Simulation summary

Q: What does DFT (PBEsol) give for the point defect Cuᵢ⁰ in Cu₄TlS₃ (space group P4/mmm, #123) (32-atom supercell)?
A: The electronic density of states near the Fermi level (within about 0.4 eV) is 0.409 states/eV per atom.

Q: What does DFT (r2SCAN) give for the point defect As_Si in Zr₃SiC (space group Cmcm, #63) (x_As = 16.7%)?
A: The electronic density of states near the Fermi level (within about 0.4 eV) is 0.538 states/eV per atom.

Task: estimate the DFT (r2SCAN) result for the point defect Pd_Ag (13-fold site) in Ag₂Cu (space group P4/nmm, #129) (1-in-16 replacement).
Answer: electronic density of states near the Fermi level (within about 0.4 eV) 0.278 states/eV per atom

Task: estimate the hybrid DFT (HSE06) result for the point defect Nb_Ti in TiTaGe (space group P31m, #157) (1-in-9 replacement).
Answer: electronic density of states near the Fermi level (within about 0.4 eV) 0.594 states/eV per atom

Q: What does DFT (r2SCAN) give for the point defect Si_Te⁰ (site 2 of 2) in Sc₈SiAs₃Te₄ (space group R3̄m, #166) (32-atom supercell)?
A: The electronic density of states near the Fermi level (within about 0.4 eV) is 0.327 states/eV per atom.

Task: estimate the TPSS result for the point defect Ti_Ta⁰ (site 1 of 2) in TiTa₂NbC₃ (space group R3m, #160) (28-atom supercell).
Answer: electronic density of states near the Fermi level (within about 0.4 eV) 0.519 states/eV per atom

Q: What does DFT (PBEsol) give for the point defect Cu_In⁰ in AgCu₃In (space group P1̄, #2) (30-atom supercell)?
A: The electronic density of states near the Fermi level (within about 0.4 eV) is 0.310 states/eV per atom.

Q: What does HSE06+D3(BJ) give for the point defect Br_Se (next to 3 Sn) in TaSn₃S₄Se₄ (space group P2/m, #10) (1-in-8 replacement)?
A: The electronic density of states near the Fermi level (within about 0.4 eV) is 0.211 states/eV per atom.

Q: What does DFT (r2SCAN) give for the point defect Auᵢ⁰ in CaAu₂ (space group Imma, #74) (24-atom supercell)?
A: The electronic density of states near the Fermi level (within about 0.4 eV) is 0.306 states/eV per atom.

Q: What does rev-vdW-DF2 give for a neutral Hf vacancy (11-fold site) in Hf6GaBi2 (space group P-62m) (27-atom cell)?
A: The electronic density of states near the Fermi level (within about 0.4 eV) is 0.573 states/eV per atom.

Task: estimate the hybrid DFT (HSE06) result for the point defect v_Ni⁰ (site 1 of 4) in ZrNi₈Zn₃ (space group P3m1, #156) (36-atom supercell).
Answer: electronic density of states near the Fermi level (within about 0.4 eV) 0.535 states/eV per atom

Q: What does BEEF-vdW give for the point defect Pt_Ni (site 1 of 2) in Zr₂Ni₂P₃ (space group P1̄, #2) (1-in-8 replacement)?
A: The electronic density of states near the Fermi level (within about 0.4 eV) is 0.457 states/eV per atom.

Task: estimate the DFT (r2SCAN) result for Hf₂Au₂In (space group P4₂/mnm, #136).
Answer: electronic density of states near the Fermi level (within about 0.4 eV) 0.512 states/eV per atom

Task: estimate the HISS result for HfTiV₈Si₆ (space group C2, #5).
Answer: electronic density of states near the Fermi level (within about 0.4 eV) 0.487 states/eV per atom

Task: estimate the DFT (LDA) result for the point defect Pd_Mn in MnAl₆ (space group Cmcm, #63) (1-in-6 replacement).
Answer: electronic density of states near the Fermi level (within about 0.4 eV) 0.317 states/eV per atom

Task: estimate the HSEsol result for a neutral In vacancy (site 3 of 4) in EuAg4In8 (space group C2/m) (26-atom cell).
Answer: electronic density of states near the Fermi level (within about 0.4 eV) 0.302 states/eV per atom, spin polarization near the Fermi level 0.65 %, net μ_spin per cell 14.23 Bohr magnetons and highest spin magnetic moment among all atomic sites 7.013 Bohr magnetons

Task: estimate the SG4 result for YRuIn₃ (space group Pm3̄m, #221).
Answer: electronic density of states near the Fermi level (within about 0.4 eV) 0.454 states/eV per atom

Q: What does MS-B86bl give for LiSr₃IrO₆ (space group R3̄c, #167)?
A: The electronic density of states near the Fermi level (within about 0.4 eV) is 0.349 states/eV per atom, the spin polarization near the Fermi level is -73.00 % and the highest spin magnetic moment among all atomic sites is 1.113 Bohr magnetons.

Q: What does HISS give for Ir₃PtNi₄Si₈ (space group Pm, #6)?
A: The electronic density of states near the Fermi level (within about 0.4 eV) is 0.161 states/eV per atom.

Q: What does BEEF-vdW give for CaNi3Ag2 (space group Cmmm)?
A: The electronic density of states near the Fermi level (within about 0.4 eV) is 1.054 states/eV per atom.

Task: estimate the v2-sregTM result for La₂Ag₄InGa₃ (space group P4̄m2, #115).
Answer: electronic density of states near the Fermi level (within about 0.4 eV) 0.616 states/eV per atom

Q: What does DFT (PBEsol) give for Hf₂Mo₃Si (space group P6₃/mmc, #194)?
A: The electronic density of states near the Fermi level (within about 0.4 eV) is 0.696 states/eV per atom.

Task: estimate the EV93 result for a neutral Cu vacancy (site 2 of 2) in PtCuAl (space group P-3m1) (36-atom cell).
Answer: electronic density of states near the Fermi level (within about 0.4 eV) 0.340 states/eV per atom

Q: What does hybrid DFT (HSE06) give for C substituting for B in TiMoB4 (space group P6/mmm) (1 in 16)?
A: The electronic density of states near the Fermi level (within about 0.4 eV) is 0.289 states/eV per atom.

Task: estimate the r2SCAN+D3(BJ) result for 6R-tantalum disulfide.
Answer: electronic density of states near the Fermi level (within about 0.4 eV) 0.509 states/eV per atom

Task: estimate the HSE12s result for the point defect v_Cu⁰ in Sr₃Rh₇Cu₂ (space group C2/m, #12) (36-atom supercell).
Answer: electronic density of states near the Fermi level (within about 0.4 eV) 0.607 states/eV per atom

Task: estimate the DFT (PBEsol) result for the point defect Zn_Ga in Fe₄GaAl₅ (space group P4/mmm, #123) (1-in-4 replacement).
Answer: electronic density of states near the Fermi level (within about 0.4 eV) 0.853 states/eV per atom, spin polarization near the Fermi level -35.25 % and highest spin magnetic moment among all atomic sites 0.840 Bohr magnetons

Q: What does optB88-vdW give for Co substituting for Pt (site 5 of 5) in Pt7Cu5 (space group Pmm2) (14.3% Co)?
A: The electronic density of states near the Fermi level (within about 0.4 eV) is 0.809 states/eV per atom, the spin polarization near the Fermi level is -26.45 %, the net μ_spin per cell is 2.249 Bohr magnetons and the highest spin magnetic moment among all atomic sites is 1.785 Bohr magnetons.

Task: estimate the r2SCAN+SOC result for a neutral Ti vacancy (site 2 of 4) in Ti2SiMoC4 (space group P3m1) (48-atom cell) (remark: doubtful: the average over energy may be far from the value at the Fermi level itself, and can even change the other way).
Answer: electronic density of states near the Fermi level (within about 0.4 eV) 0.384 states/eV per atom

Task: estimate the MS-B86bl result for Co₆NiCu₃ (space group P3m1, #156).
Answer: electronic density of states near the Fermi level (within about 0.4 eV) 0.716 states/eV per atom, spin polarization near the Fermi level -56.38 % and highest spin magnetic moment among all atomic sites 1.785 Bohr magnetons

Task: estimate the DFT (PBEsol) result for Mg₂In₃MnS₈ (space group R3̄m, #166).
Answer: electronic density of states near the Fermi level (within about 0.4 eV) 0.170 states/eV per atom, spin polarization near the Fermi level 65.43 % and highest spin magnetic moment among all atomic sites 3.651 Bohr magnetons

Task: estimate the LAK result for the point defect v_Al⁰ (12-fold site) in PtAl₃ (space group Cmcm, #63) (32-atom supercell).
Answer: electronic density of states near the Fermi level (within about 0.4 eV) 0.281 states/eV per atom